DFT results

AgAs2Ga3Te2 (P-4m2, no. 115); DFT (LDA) (remark: without LO-TO splitting); ω_max(Γ) 258 cm-1
In2AsN (P4/mmm); PET-OMat-S (machine-learned potential) (remark: without LO-TO splitting); ω_max(Γ) 234 cm-1
CrIrSe (Cmcm, no. 63); rVV10 (remark: without LO-TO splitting); ω_max(Γ) 320 cm-1
Al2Co3 (R-3m, no. 166); MACE-MPA-0 (machine-learned potential) (remark: without LO-TO splitting); ω_max(Γ) 349 cm-1